{"compound": "Ti4CrFe2Co", "space_group": "R3m", "method": "SevenNet-0 (machine-learned potential)", "softest optical mode frequency at q = 0 (negative if unstable) [cm^-1]": 89.29}
{"compound": "ordered W₀.₅Mo₀.₅Si₂", "space_group": "P2", "method": "PBEsol", "softest optical mode frequency at q = 0 (negative if unstable) [cm^-1]": 127.5}